With PBEsol, we obtain for orthorhombic Ag1 Al2 Ga1 Ir2 Ti3 (Amm2) a computed band-gap energy of 0.0 eV.